Computed values

Within RPBE, an As_2O≡Ga• centre near the interface of Al2O3 on Ga-terminated GaAs(001) (0.8 Å into the GaAs from interface 1, the upper cation-terminated (001) face of GaAs against Al2O3, total charge 0, reaction: Ga-H + H′2 → Ga-H′ + HH′) (remark: one path at one site in one model; the start was held apart, and is no minimum; a doubtful saddle; no saddle lies above both ends; not checked against measurements) is found to have an E_a (forward) of 0.00 eV.